Simulation summary

* MnInSn2S5 [P21]: r2SCAN+rVV10 closest Mn–S contact distance 2.32 Å, closest Sn–S contact distance 2.51 Å, closest In–S contact distance 2.56 Å
* RbNpV₂O₈ [C2/m]: r²SCAN closest V–O contact distance 1.61 Å, closest Np–O contact distance 2.07 Å, closest Rb–O contact distance 2.99 Å
* ZnNiCr4O8 [Cm]: r2SCAN+U closest Zn–O contact distance 1.96 Å, closest Ni–O contact distance 1.97 Å, closest Cr–O contact distance 1.98 Å
* CdInNpBr6 [P-31c]: r2SCAN+U closest Cd–Br contact distance 2.79 Å, closest Np–Br contact distance 2.92 Å, closest In–Br contact distance 3.30 Å
* GdNi₂Hg [Pmma]: r²SCAN smallest nickel–nickel separation d_min 2.45 Å, closest Gd–Ni contact distance 2.64 Å, closest Ni–Hg contact distance 2.69 Å
* K₂ZrAs₂ [Ibam]: r2SCAN+rVV10 closest Zr–As contact distance 2.61 Å, closest K–As contact distance 3.30 Å
* La₆Sb₅P [C2/m]: r2SCAN+rVV10 closest La–P contact distance 3.11 Å, closest La–Sb contact distance 3.22 Å
* LaEu₃Al₈ [R3m]: r²SCAN smallest aluminum–aluminum separation d_min 2.84 Å, closest Eu–Al contact distance 3.32 Å, closest La–Al contact distance 3.34 Å
* CdH₂Se₂O₈ [P2₁/c]: r²SCAN closest H–O contact distance 0.99 Å, closest Se–O contact distance 1.61 Å, closest Cd–O contact distance 2.25 Å
* BaMgS₂ [Pmmn]: r2SCAN+rVV10 closest Mg–S contact distance 2.47 Å, closest Ba–S contact distance 3.09 Å
* Ba₂CaNbO₆ [Fm3̄m]: r²SCAN closest Nb–O contact distance 1.98 Å, closest Ca–O contact distance 2.27 Å, closest Ba–O contact distance 3.01 Å
* YAgSn2 [P4/mmm]: r²SCAN closest Ag–Sn contact distance 3.19 Å, closest Y–Sn contact distance 3.19 Å